compound; symmetry; method; remark; enthalpy of formation [eV/atom]
SrAuF5; P-1; PET-MAD-S 1.6 (machine-learned potential); -; -2.5
orthorhombic Sr2Cu2In; No. 71; rev-vdW-DF2; -; -0.2
PbRuF6; R-3; BEEF-vdW; doubtful: it includes the strain energy of another functional's geometry; -2.1
cubic Zn2PbO4; No. 227; PBEsol; -; -1.2
orthorhombic TiIr; No. 65; LDA; doubtful: it includes the strain energy of another functional's geometry; -0.9
tetragonal AgCuMnSiTe4; No. 82; r2SCAN+rVV10; -; -0.2
tetragonal Mn4Al3Ge; No. 123; AM05; doubtful: it includes the strain energy of another functional's geometry; -0.2
orthorhombic MgZn2SSe2; No. 36; PET-MAD-S 1.6 (machine-learned potential); -; -1.1
cubic Ra2LaRuO6; No. 225; r2SCAN+rVV10; not the ground state; -2.7
monoclinic Ga2B2NAs3; No. 8; PET-OMAD-S (machine-learned potential); -; 0.1
monoclinic In3AlSb2Te6; No. 12; SevenNet-0 (machine-learned potential); -; -0.2
orthorhombic In2S2BrI; No. 25; HSE06+D3(BJ); -; -0.9
hexagonal Ca2Ag8ZnHg; No. 187; PET-MAD-S 1.6 (machine-learned potential); -; -0.2
Na6OTe2; P-3m1; SCAN+rVV10; -; -1.2
Ba2SrAu; Amm2; r2SCAN+SOC; -; -0.4
Mg2CuSn; P4/mmm; r2SCAN; -; 0.0
tetragonal Tl2YbCl4; No. 139; HSE06; -; -1.7
orthorhombic ScV3O4Br4; No. 42; rVV10; -; -2.1
cubic MgWF6; No. 225; rSCAN; -; -2.9
monoclinic Cs5H4F; No. 12; r2SCAN; -; -0.8
cubic KAuTe; No. 216; PET-MAD-S 1.6 (machine-learned potential); -; -0.5
Ga4Al2N5Sb; P3m1; r2SCAN+rVV10; doubtful: it includes the strain energy of another functional's geometry; -0.7
Mg2AlGa3O8; R-3m; PBEsol; -; -2.4
Pt4S3Se3Te2; P3m1; LDA; doubtful: it includes the strain energy of another functional's geometry; -0.4
orthorhombic ordered ZnTe0.75Se0.25; No. 38; r2SCAN+D3(BJ)-ATM; -; -0.5
tetragonal Ag4IrCu; No. 97; r2SCAN; -; 0.3
tetragonal Cr2Tl; No. 139; PBEsol; -; 0.6
triclinic Li2MgGeSe3S; No. 1; HSE06; -; -1.1
hexagonal TiNiP; No. 187; PBEsol; -; -1.0
monoclinic ScYO3; No. 11; N12; doubtful: it includes the strain energy of another functional's geometry; -3.3
tetragonal SrYZn; No. 139; PET-OMAD-S (machine-learned potential); -; -0.1
RhNi3; I4/mmm; AM05; -; 0.0